Computed values

Sr2Cu3O5 (Cmmm), under uniaxial strain of -0.8% in the [100] direction by r2SCAN => N(E) within ~0.2 eV of EF 0.308 states/eV per atom, total energy per atom referenced to zero strain 0.534 meV/atom, uniaxial stress (+ tensile, − compressive) -1.551 GPa
scandium monotelluride (P6_3/mmc), (0001) in-plane biaxial strain of +2%, no out-of-plane cell relaxation by PBEsol => N(E) within ~0.2 eV of EF 0.584 states/eV per atom, total energy per atom referenced to zero strain 8.467 meV/atom, mean in-plane stress σ∥ (positive = tensile) 2.727 GPa